Simulation summary

Crystal  Space group  Functional  Remark  Formation energy referenced to the C2/m phases of In2Ge2O7 and Y2Ge2O7 [meV atom⁻¹]
monoclinic InYGe2O7  C2  MS1  doubtful: the cell and its end members may not have kept one structure  -3.089